First-principles data

ferroelectric orthorhombic (Pca2_1) Hf$_{0.5}$Zr$_{0.5}$O$_{2}$(001) sandwiched between short-circuited Si-terminated CoSi$_{2}$(001) electrodes, 8 cation planes thick, ordered alloy, fluorite-type CoSi2 strained to fit the film, abrupt single-domain model, polarization counted from cubic fluorite, with 1/2 O removed for each outermost cation at its top interface, polarized toward the top interface; r2SCAN+rVV10 (remark: not checked against measurements; the electrode is strained by up to 5.1%; includes any change in the interface's reconstruction); uncorrected oxygen removal energy at the stoichiometric interface with respect to O$_{2}$ at 0 K: 4.84 eV per O removed